DFT results

crystal  symmetry  case  theory  remark  result
Si$_{2}$GeN$_{4}$  P2$_{1}$/m, No. 11  +1.2% shear strain between [100] and [010]  GFN1-xTB (tight binding)  -  orientationally averaged effective hole mass (harmonic average) 2.087 m_e; strain energy per atom 0.312 meV/atom; shearing stress (τ) 0.703 GPa
Sc$_{2}$YLaO$_{6}$  R32, No. 155  -  LAK  -  orientationally averaged effective hole mass (harmonic average) 0.874 m_e
Al$_{6}$InSb$_{5}$As$_{2}$  Imm2, No. 44  -  r2SCAN meta-GGA  -  orientationally averaged effective hole mass (harmonic average) 0.193 m_e
Ga$_{6}$PAs$_{5}$  Cm, No. 8  -2.25% biaxial strain in the (001) plane, other dimensions held  r2SCAN+D3(BJ)  -  orientationally averaged effective hole mass (harmonic average) 0.147 m_e
cubic perovskite SnPbO$_{3}$  -  -  r2SCAN meta-GGA  doubtful  orientationally averaged effective hole mass (harmonic average) 1.429 m_e
Ge$_{3}$Si$_{3}$N$_{8}$  R-3m, No. 166  -  GGA-PBE  -  orientationally averaged effective hole mass (harmonic average) 0.823 m_e
trigonal Pb₃SSeTe  P3m1  -  WC  doubtful  orientationally averaged effective hole mass (harmonic average) 0.102 m_e
MoWO$_{6}$  Amm2, No. 38  +1.5% uniaxial strain along [010]  GGA-PBE  doubtful  orientationally averaged effective hole mass (harmonic average) 1.742 m_e
YScInN3  Imm2  -  SCAN  doubtful  orientationally averaged effective hole mass (harmonic average) 0.629 m_e
Ti$_{2}$SrBaO$_{6}$  Amm2, No. 38  -  GGA-PBEsol  doubtful  orientationally averaged effective hole mass (harmonic average) 1.176 m_e
LiGaO2  P4/mmm  -1.6% uniaxial strain along [001]  LAK  doubtful  orientationally averaged effective hole mass (harmonic average) 1.281 m_e
Y$_{2}$La$_{4}$O$_{9}$  C2/m, No. 12  -2.25% biaxial strain in the (001) plane  r2SCAN meta-GGA  -  orientationally averaged effective hole mass (harmonic average) 1.610 m_e; strain energy per atom 13.04 meV/atom; average in-plane stress (tensile positive) -5.960 GPa
InYBa$_{2}$Se$_{5}$  Cmc2$_{1}$, No. 36  -  DFT-LDA  -  orientationally averaged effective hole mass (harmonic average) 0.463 m_e
InLi$_{2}$LaO$_{4}$  C2/m, No. 12  at 10 GPa  GGA-PBEsol  -  orientationally averaged effective hole mass (harmonic average) 0.940 m_e
Al$_{4}$GaInAs$_{6}$  C222, No. 21  +2.4% biaxial strain in the (001) plane  GGA-PBEsol  -  orientationally averaged effective hole mass (harmonic average) 0.148 m_e; strain energy per atom 8.021 meV/atom; average in-plane stress (tensile positive) 2.240 GPa
TiZr$_{2}$Pb$_{3}$O$_{9}$  Pm, No. 6  -  r2SCAN meta-GGA  -  orientationally averaged effective hole mass (harmonic average) 0.596 m_e
PtCs$_{2}$H$_{3}$F$_{3}$  Fmm2, No. 42  -  GGA-PBEsol  -  orientationally averaged effective hole mass (harmonic average) 2.839 m_e; shear modulus (VRH average) 7.22 GPa; Young's modulus (Voigt–Reuss–Hill average) 18.98 GPa; Poisson's ratio (Hill) 0.314; isotropic aggregate V$_{P}$ 2.284 km/s
PbTeO3  P21/m  -  r2SCAN+rVV10  -  orientationally averaged effective hole mass (harmonic average) 2.281 m_e
TiLi$_{2}$O$_{3}$  C2/c, No. 15  -2.4% biaxial strain in the (001) plane, other dimensions held  GGA-PBE  doubtful  orientationally averaged effective hole mass (harmonic average) 1.258 m_e
CaH$_{4}$ZnO$_{4}$  -  two-dimensional structure  GGA-PBE  doubtful  orientationally averaged effective hole mass (harmonic average) 1.305 m_e
Y3Ga2Al3N8  Pm  on the lattice of In3Ga2Al3N8  DFT-LDA  doubtful  orientationally averaged effective hole mass (harmonic average) 2.976 m_e
Pb$_{6}$Se$_{5}$Te  P-6m2, No. 187  -  revPBE  -  orientationally averaged effective hole mass (harmonic average) 0.297 m_e
HfAl$_{2}$MgO$_{6}$  R32, No. 155  -  r2SCAN meta-GGA  -  orientationally averaged effective hole mass (harmonic average) 0.845 m_e
InBiSb$_{4}$Te$_{9}$  -  two-dimensional structure, +0.8% biaxial strain in its plane  GGA-PBE  -  orientationally averaged effective hole mass (harmonic average) 0.412 m_e